SiO2 on biaxially strained Si0.5Ge0.5(001) (in-plane lattice constant of Si), Si dangling bond (backed by two Si and one Ge, a centre of the Pb family) near the interface, 0.9 Å into the Si0.5Ge0.5 from interface 1, total charge 0, reaction: Si• + HCl → Si-Cl + H / RPBE (remark: one path at one site in one model; the released atom ends up bonded, not free; the products have a lower arrangement; not checked against measurements) / energy of the final state relative to the neutral dangling bond alone and HCl in the gas 0.79 eV
near-interface Si dangling-bond defect backed by one Si and two O in SiO2 on Si(111), 1.4 Å into the amorphous SiO2 from interface 1, total charge 0, reaction: Si• + HCl → Si-Cl + H / r²SCAN (remark: one path at one site in one model; the released atom ends up bonded, not free; not checked against measurements) / energy of the final state relative to the neutral dangling bond alone and HCl in the gas -1.00 eV